formula  space group  case  theory  remark  result
model 2 of the amorphous SiO2/amorphous InGaZnO4 heterostructure  -  Zn atom (bonded to 5 O at 1.91 to 2.20 Å; 1.2 Å into the amorphous InGaZnO4 from the interface) in a stack  HSE06  one small model of the interface  intrinsic-atomic-orbital (IAO) charge of Zn (ground state) 1.54 e
HfO2  Pca21  interstitial Ta  r2SCAN  the spin is unsure; a lower state may be missing  unpaired electrons (charge +5) 0.0; unpaired electrons (charge +4) 1; unpaired electrons (charge +3) 2; unpaired electrons (charge +2) 1; unpaired electrons (charge +1) 0.0; unpaired electrons (charge -1) 0.0
a-InGaZnO (In:Ga:Zn = 4:2:3)  -  O atom (bonded to 2 In and 1 Ga at 1.84 to 2.12 Å), defect-free, quenched sample 5  r2SCAN  such values missed their lab check; a learned potential made the glass  quadrupole coupling C_Q of ¹⁷O 4.75 MHz; field-gradient asymmetry η 0.41
amorphous indium gallium oxide with an atomic In:Ga ratio of 1:2  -  O atom (bonded to 2 In and 2 Ga; 3.57 Å from the defect) at interstitial H (charge -1; as a hydroxyl; nearest metals In at 2.6 Å, In at 2.8 Å, Ga at 2.9 Å, Ga at 3.0 Å and Ga at 3.4 Å)  LAK on r2SCAN geometries  such values missed their lab check; a learned potential made the glass; metals trap two of the electrons, and in HSE06 such forms are almost never as stable as charge +1  quadrupole coupling C_Q of ¹⁷O 1.52 MHz
InGaZnO4 in the amorphous phase  -  In atom (bonded to 5 O; to 6 O without the defect; 2.90 Å from the defect) at interstitial H (charge +1; as a hydroxyl; nearest metals Zn at 2.4 Å, In at 2.7 Å, In at 2.9 Å, Zn at 2.9 Å and In at 2.9 Å)  HSE06 on r2SCAN geometries  such values missed their lab check, which had only other elements; a learned potential made the glass; includes a lasting rearrangement of the glass  quadrupole coupling C_Q of ¹¹⁵In 261 MHz
zinc-blende gallium(III) arsenide  -  antimony on the gallium site, charge 0  r2SCAN  -  Bader charge of As (mean over 4 atoms 2.7 Å from the defect's centre) -0.66 e; Bader charge of Ga (mean over 3 atoms 3.9 Å from the defect's centre) 0.66 e; Bader charge of Ga (mean over 6 atoms 4.1 Å from the defect's centre) 0.67 e; Bader charge of Ga (mean over 3 atoms 4.2 Å from the defect's centre) 0.67 e
clean adatom-covered Si(111)-(2×2) surface  -  reaction SnH4(g) → SnH3* + H* (dissociative adsorption; SnH3 goes to the Si adatom and H to the Si rest atom) at an adatom and the nearest rest atom (bare Si and bare Si), 1.54 nm² cell  RPBE//r2SCAN+rVV10  not checked against measurements; other bonds change too; the product isn't quite the equation's  reaction energy (from the separated reactants to the product) -0.84 eV
the transition state in the aqueous oxidation of the Ge-H bond of Ge(GeH3)3-H (a cluster model of germanium) by peracetic acid  -  3 further explicit waters, etchant at 1 mol/L, one-step oxidation; at this point: Ge-O forms, H-O forms, Ge-H breaks and O-O breaks  B3LYP-D4/C-PCM  -  Ge-H distance (bond to the leaving group) 1.632 Å; magnitude of the imaginary frequency 784 cm-1; Ge-O distance (forming bond) 3.000 Å; angle between the forming bond and the bond to the leaving group 11 degrees
reaction H2O* → OH* + H* on Si-terminated CoSi2(111) precovered with 5.4 SiCl per nm²  -  1.12 nm² cell  harmonic transition-state theory on r2SCAN+rVV10//rev-vdW-DF2  the same calculation in rev-vdW-DF2 missed its lab check on clean surfaces' barriers; any barrier to entering the layer is left out  log10 of the reaction probability per collision from the gas (300 °C, if the layer doesn't block it) -0.7
the reaction Co(acac)* → Co* + acac* on Co/Si-terminated CoSi(100)  -  acac: acetylacetonate  r2SCAN+rVV10//rev-vdW-DF2  this method puts whole depositions too far uphill; the energy of spin polarization is rev-vdW-DF2's; the slab's lower magnetic state isn't used  reaction energy (each species adsorbed separately) 0.59 eV
cubic NiAl (nickel monoaluminide)  Pm-3m  germanium on the aluminum site  r2SCAN  not checked against measurements  formation energy relative to that of Ge's most stable site (extreme Ni-rich limit, where a native defect costs no energy) 0.00 eV; formation energy relative to that of Ge's most stable site (extreme Al-rich limit, where a native defect costs no energy) 0.00 eV; formation energy relative to that of Ge's most stable site (chemical potentials midway between their two extremes) 0.00 eV
third intermediate in the aqueous cleavage of the Ge-O bond of Ge(OH)3-OGe(OH)3 (a cluster model of GeO2) by acid hydrolysis with H3O⁺  -  3 further explicit waters, etchant at 1 mol/L, associative path; at this point: adduct  B3LYP-D4/C-PCM  -  Ge-O distance (bond to the leaving group) 2.111 Å